O vacancy near the interface between monoclinic HfO2(001) and amorphous SiO2, HfO2 on top, interface 2, depth 0.6 Å into a-SiO2, CN(Hf) = 1, CN(Si) = 1 | HSE06 (remark: one site in one model; not converged with the cell's size; this method missed its lab check) | transition level above valence band of monoclinic HfO2 (+2/0) 3.57 eV | transition level below conduction band of monoclinic HfO2 (+2/0) 2.11 eV | transition level above valence band of amorphous SiO2 (+2/0) 4.18 eV | transition level below conduction band of amorphous SiO2 (+2/0) 3.29 eV